Within PBEsol, MgZr3Co2 (P4/mmm, #123) is found to have a length of lattice vector a of 3.051 Å, a cell length c of 11.57 Å, a mass density of 6.414 g cm⁻³, a mean nearest-neighbour (NN) spacing of 2.754 Å and a shortest interatomic distance of 2.675 Å.

Within r2SCAN, Zn substituting for Cd in Ag2CdSiSe4 (I-42m) (1 in 4) is found to have a length of lattice vector a of 5.767 Å, a cell length c of 12.19 Å, an average of the 4 shortest interatomic distances from the doping site of 2.538 Å and a volumetric strain based on volume per atom of -1.508 %.

Within PBEsol, the (110) surface of Cs2OsCl6 (Fm-3m, #225) (10.8 Å thick layer) is found to have a calculated energy band gap of 0.0 eV.

A Si atom occupying a Sb lattice site in In5NAs3Sb (R3m, #160) (1/4 substitution) was studied in HSEsol (remark: doubtful), where its average DOS within approximately ±0.4 eV of the Fermi level equals 0.089 states/eV per atom.

A neutral native Cl interstitial in RbCdInCl6 (P312, #149) (supercell of 27 atoms) was studied in r2SCAN, where its calculated electronic gap between occupied and empty levels equals 1.406 eV.

Within CHGNet 0.3.0+D3(BJ) (machine-learned potential), an atomically thin sheet of LiZnCl3 (Cmc21, #36) (thickness 1 layer) is found to have a cleavage energy of 0.2 J/m2.

A neutral La vacancy in Ca3La2 (R-3m) (35-atom cell, Ca-rich) was studied in LDA (remark: doubtful: it includes the strain energy of another functional's geometry), where its energy of formation equals 2.0 eV.

A Co atom occupying a Cu lattice site in Sc6Cu2O (P21/c, #14) (1/8 substitution) was studied in r2SCAN, where its calculated electronic gap between occupied and empty levels equals 0.000 eV.

Within PBEsol, Ni substituting for Co in TiFeCo4 (F-43m) (1 in 16) (remark: doubtful) is found to have a length of lattice vector a of 6.509 Å, an average of the 6 shortest interatomic distances from the doping site of 2.313 Å and a volumetric strain based on volume per atom of 0.034 %.

Within MACE-MPA-0 (machine-learned potential), the (10-11) surface of Ir2CuAl4 (R-3m, #166) (10.8 Å thick layer) is found to have a specific surface energy of 1.8 J/m2.

A Sb atom occupying a Se lattice site (site 3 of 4) in Ti2WMoSe8 (Imm2, #44) (1/16 substitution) was studied in r²SCAN+D3(BJ), where its ΔE_sub equals 2.2 eV.

InGa3BNP4 (Cm, #8) was studied in r2SCAN, where its calculated energy band gap equals 0.4 eV.